Simulation summary

Compound & Symmetry & Theory & VRH shear modulus G [GPa] & Hill Young's modulus E$_H$ [GPa] & Elastic tensor component C$_{11}$ [GPa] & Elastic tensor component C$_{12}$ [GPa] & Elastic tensor component C$_{13}$ [GPa] & Elastic tensor component C$_{33}$ [GPa] \\
\hline
In2AlP3 & P3m1 & SevenNet-l3i5+D3(BJ) (machine-learned potential) & 33.66 & 85.62 & 109.4 & 37.04 & 35.44 & 129.3 \\